DFT results

Calculations on CSi7 (P-4m2) with MEAM (force field) yield a cell volume per atom of 17.6 Å³ per atom.

With optPBE-vdW, we obtain for rhombohedral Zn2Pb3STe4 (R3m) (under an applied pressure of 3 GPa) a cell volume per atom of 28.0 Å³ per atom.

With PBEsol, we obtain for trigonal Nb2Mo2CN (P3m1) a cell volume per atom of 12.9 Å³ per atom.

Calculations on trigonal Mg2SiS4 (P-3m1) (-1% uniaxial deformation along [11-20]) with HSE06 yield a cell volume per atom of 19.8 Å³ per atom.